Simulation summary

| Compound | Symmetry | Theory | Average volume per atom [Å3/atom] |
|---|---|---|---|
| Mg3ZnO4 | Imm2, orthorhombic | rigid-ion Morse (force field) | 11.2 |
| ZrVW2N2 | Amm2 | r²SCAN | 12.7 |
| Li2GeSSe2 | Cmc2_1, orthorhombic | LDA | 21.5 |
| LaIn2AuO6 | P-1 | r²SCAN0+SOC | 13.5 |